Calculated properties

GeV3OS4 (space group P-1, no. 2) was studied in r2SCAN+rVV10, where its atomic volume equals 16.5 A^3/atom.
Within DFT (r2SCAN), Zr5Ge4 (space group P4_12_12, no. 92) is found to have a modulus of rigidity of 78 GPa and a tensile modulus of 195 GPa.
TcTaBaNaO6 (space group F-43m, no. 216) was studied in hybrid DFT (HSE06), where its net magnetic moment μ equals 0.00 μB/atom.
Mn4N3 (space group Cmmm, no. 65) was studied in DFT (r2SCAN), where its atomic volume equals 10.1 A^3/atom.
Within DFT (r2SCAN), AlV3N (space group Cmcm, no. 63) is found to have a formation energy from the elements of -0.73 eV atom⁻¹.
Within DFT (r2SCAN), the corundum-type Ti2O3(11-23) surface (space group R-3c, no. 167) is found to have a surface energy per unit area of 1.57 J/m².
Within DFT (r2SCAN), Na15CaIn4O9F11 (space group Pm) is found to have a formation energy from the elements of -2.52 eV atom⁻¹.
Within DFT (r2SCAN), Sc7Si3 (space group R-3, no. 148) is found to have a ρ of 3.17 g/cc, a formation energy with respect to competing phases of 31 meV/atom, a cohesive energy of the solid of 4.84 eV atom⁻¹ and a total DOS at the Fermi energy of 0.64 per eV per atom.